{"compound": "BVCSi", "space_group": "No. 160", "method": "PBE+D3(BJ)", "volume [Å³/atom]": 9}
{"compound": "CdMnS2", "space_group": "No. 166", "method": "GGA-PBE", "largest spin moment on one atom [μB]": 4.286}
{"compound": "CoPd3", "space_group": "P4/mmm", "system": "at 8 GPa", "method": "GGA-PBEsol", "density [g/cm³]": 11.94, "mean distance to the nearest neighbour [Å]": 2.578, "shortest distance from Pd to its first shell of neighbours [Å]": 2.552, "longest distance from Pd to its first shell of neighbours [Å]": 3.756, "change in volume [%]": -4.943}
{"compound": "Pb3Sn2CdS6", "space_group": "No. 99", "system": "under 0.5 GPa", "method": "r²SCAN", "volume [Å³/atom]": 25}
{"compound": "matlockite-type yttrium oxychloride", "system": "+1.12% [001]/[100] shear strain", "method": "GGA-PBE", "mean distance to the nearest neighbour [Å]": 2.524, "shortest distance from O to its first shell of neighbours [Å]": 2.250, "longest distance from O to its first shell of neighbours [Å]": 2.252}
{"compound": "AlCu", "space_group": "P-6m2", "system": "on the lattice of TiCu", "method": "GGA-PBEsol", "mean distance to the nearest neighbour [Å]": 2.655, "mean distance from the Al site to its 12 nearest neighbours [Å]": 2.694}
{"compound": "NiAuIn2", "space_group": "No. 10", "system": "+1.5% (100) biaxial strain, out-of-plane dimension fixed", "method": "GGA-PBEsol", "density of states within about 0.4 eV of the Fermi level [states/eV per atom]": 0.398, "mean in-plane stress, positive in tension [GPa]": 3.126}
{"compound": "HfTa3C4", "space_group": "No. 221", "method": "r²SCAN", "density of states within about 0.2 eV of the Fermi level [states/eV per atom]": 0.268, "shear modulus (Hill average) [GPa]": 237.9, "Young's modulus (Hill average) [GPa]": 570.9, "elastic constant C11 [GPa]": 718.4, "elastic constant C12 [GPa]": 116.1, "elastic constant C44 [GPa]": 203.1}
{"compound": "K3BiO3", "space_group": "P213", "system": "-1.5% biaxial strain in the (111) plane", "method": "PET-OMAD-S+D3(BJ) (machine-learned potential)", "energy relative to the unstrained cell [meV/atom]": 0.943, "mean in-plane stress, positive in tension [GPa]": -0.506}
{"compound": "Cd2ZnS3", "space_group": "No. 119", "method": "PET-MAD-S 1.6 (machine-learned potential)", "bulk modulus [GPa]": 64}
{"compound": "Ti3MoN4", "space_group": "No. 65", "method": "GGA-PBEsol", "energy of formation [eV/atom]": -1.5}
{"compound": "Ga3AlSe6", "space_group": "Cm", "method": "PBE+D3(BJ)", "mean electron mass [m_e]": 0.19}
{"compound": "Ti8CN3", "space_group": "No. 21", "system": "under 4 GPa", "method": "DFT-LDA", "volume [Å³/atom]": 12}
{"compound": "Zr2P2ClBr", "system": "free-standing 2D crystal, isotropic in-plane strain of -2%", "method": "PET-OMat-S (machine-learned potential)", "energy relative to the unstrained cell [meV/atom]": 3.571, "mean in-plane stress, positive in tension [N/m]": -1.264}
{"compound": "SnWO5", "space_group": "No. 25", "method": "GGA-PBEsol", "energy of formation [eV/atom]": -1.9}
{"compound": "Cd2AsCl", "space_group": "P3m1", "system": "+1.2% biaxial strain in the (0001) plane", "method": "PET-OMAD-S+D3(BJ) (machine-learned potential)", "remark": "doubtful: it relaxed to a cell whose proportions differ from the given one's by over 8%; without LO-TO splitting", "top optical phonon [cm-1]": 213}